Calculated properties

We ran DFT-r2SCAN on ZrC [Fm-3m] (in shear on (001) along [110], other stresses relaxed) (remark: not checked against measurements) and found that its critical engineering shear strain at the stress peak is 24.5 %.
We ran r2SCAN+rVV10 on the band of the O-H stretch of hydrogen-bonded OH bonded to two Hf (one mode per cell) at the reacting site before the step N-H* + SiMe3(NMe2) → N-SiMe3* + HNMe2 on aminated monoclinic HfO2(001), with 3.8 bridging NH2 and 3.8 bridging OH per nm² (1.1 nm² cell) (remark: such values missed their lab check in r2SCAN+rVV10; rough for a hydrogen-bonded group) and found that its Morse-corrected vibrational frequency is 2759 1/cm.
We ran optB88-vdW//rev-vdW-DF2 on the reaction Ni(CO)4* → Ni(CO)3* + CO* on Si-terminated NiSi2(111) precovered with 5.2 CH3 per nm² (1.15 nm² of surface per periodic cell) (remark: the same calculation in rev-vdW-DF2 missed its lab check on clean surfaces' barriers; it binds differently on the clean surface) and found that its change in transition-state energy from the clean surface, with both energies relative to the gas is 0.14 eV.
When one HCl molecule in hydrogenated amorphous silicon carbonitride (SiCN:H) with 21% H (modelled as Si46N32C26H28) (at one cell's bottleneck, in a ring of 10 Si, 6 C and 4 N atoms, centred 1.77 Å from the nearest atom of the undisturbed glass, closest contact H to H 1.42 Å) is calculated with rev-vdW-DF2 on r2SCAN+rVV10 geometries (remark: not checked against measurements; the glass is a bond-switching model; for the intact gas, which may also react with the glass; counted from a lower form of the glass), the bottleneck energy of the easiest diffusion path through the glass, relative to the most stable site is 1.55 eV.
When Cl_O in amorphous In-Ga-Zn-O (In:Ga:Zn = 3:1:1) (site-averaged value) is calculated with HSE06 (relaxed in HSE06) (remark: a learned potential made the glass; not checked against measurements; some of the neutral vacancies are shallow in r2SCAN, and may ionise in a larger cell), the Fermi level, counted upwards from the conduction band minimum, at which the ion takes two electrons and parts into a neutral O vacancy and a distant ion (charge +1) is 0.76 eV.
We ran DFT-r2SCAN on an ordered alloy with Cd on 1 of 16 Ru sites in Ru [P63/mmc] (neutral Ru15Cd cell of symmetry P-6m2) and found that its mean a-axis lattice parameter in terms of the host cell is 2.721 angstrom and its average lattice parameter c referred to the host unit cell is 4.307 angstrom.
We ran LAK on r2SCAN geometries on a Zn atom (bonded to 4 O at 1.92 to 2.07 Å) in amorphous In-Ga-Zn oxide (In:Ga:Zn = 2:1:2) (defect-free, quenched sample 6) (remark: such values missed their lab check; a learned potential made the glass) and found that its ⁶⁷Zn quadrupole coupling constant (C_Q) is -16.8 MHz.
When the reaction SiH3OC(CH3)(CHC(CH3)(O))* → SiH2OC(CH3)(CHC(CH3)(O))* + H* on Ni/Si-terminated NiSi(010) (axes b < a < c) is calculated with rev-vdW-DF2 (remark: this method missed its lab check; the barrier may be too low, as DFT didn't follow the whole path), the ETS − E(gas-phase reactant) is -2.94 eV.
We ran r2SCAN+rVV10 on Co on Sb's site in BiSbTe3 [P2/m] (an ordered alloy) and found that its unpaired electron count at charge -2 is 2 and its μ_Co in the PAW sphere at defect charge state q = -2 is 1.85 μ_B.
When N2H4/Si(110):H, with each top-layer Si bonded to a single H (non-dissociative adsorption, θ = 0.80 nm⁻²) is calculated with HSE06-D3//r2SCAN+rVV10 (remark: not checked against measurements), the ΔE_ads (negative means binding) is -0.25 eV.
We ran r2SCAN on r2SCAN+rVV10 geometries on a surface Al atom (bonded to 3 N, and to Cl of the adsorbate; 1.8 Å below the adsorbate-free surface's top heavy atom) beside intact adsorbed SiMe3Cl on AlN(0001), with three F for every four top Al atoms (coverage 1.00 per nm²) (remark: the slab has an unscreened polarization field; at best metastable, as a reacted form is lower; a bond of the surface opens) and found that its net Bader charge of the aluminum atom in the ground state is 2.39 e and its Al Bader charge (core-hole state, incl. hole charge) is 2.62 e.
We ran DD-RSH-CAM on B on Te's site in Mg3CdTe4 [P-43m] (an ordered alloy) (remark: spin-orbit coupling matters here, and is left out; a charge may not be stable) and found that its (+3/+4) defect level above the top of the valence band is 0.37 eV and its (+3/+4) defect level below the bottom of the conduction band is 2.98 eV.
We ran DFT (LDA) on a bilayer of PtSSe (Se-Pt-S from the bottom) on GaS sliding from AbbA BcA to AbbA CaB stacking (anion positions in capital letters, lowest plane first, strained to remove the lattice mismatch) (remark: not checked against measurements; the LDA lacks long-range dispersion) and found that its interlayer binding energy (in AbbA CaB stacking) is 10.11 meV/Å².
We ran PBEsol with a finer k-mesh on r2SCAN+rVV10 geometries on a short-circuited RuAl(110)/Hf0.5Zr0.5O2(001)/RuAl(110) capacitor with a ferroelectric Pca2_1 film (8 cation planes thick, ordered alloy, CsCl-type RuAl strained to fit the film, abrupt single-domain model, polarization counted from cubic fluorite, with 1 O removed for each outermost cation at its top interface, at the bottom electrode) (remark: the same calculation in r2SCAN+rVV10 missed its lab check; a band edge may be pinned at the Fermi level; includes any change in the interface's bonding) and found that its change in the interfacial barrier EC − EF on ferroelectric switching (P away from minus toward the electrode) is -0.33 eV.
When N on O's site next to Si on Al's site in alpha-Al2O3 [R-3c] (charge -1, spin 1/2, about C1 symmetry, nucleus: Si with 1 N at 1.68 Å and 2 O at 1.76 to 1.77 Å, part of the defect and with the most spin) is calculated with r2SCAN on HSE06 geometries (remark: this charge is never the stable one), the spin-up minus spin-down electron count in the atom's Voronoi cell is 0.533 electrons.
We ran rev-vdW-DF2 on the decomposition of *HCOOH to *HCO and *OH on C6H6-modified Mo(110) (C6H6 coverage 1.7 nm⁻²) (1.75 nm² of surface per periodic cell) (remark: this method missed its lab check on clean surfaces' barriers; any barrier to entering the layer is left out) and found that its ETS − E(gas-phase reactant) is -1.53 eV.